Calculated properties

transition state 1 of the Hf(OH)3-OHf(OH)3 + HF2⁻ reaction in water (Hf–O scission, cluster model of HfO2), 2 further explicit waters, etchant at 1 mol/L, a path on which the metal first binds the new group; at this point: Hf-F forms
functional: B3LYP-D4/C-PCM
Hf-O distance (bond to the leaving group): 1.975 Å
magnitude of the imaginary frequency: 53 cm-1
Hf-F distance (forming bond): 3.047 Å
angle between the forming bond and the bond to the leaving group: 80 degrees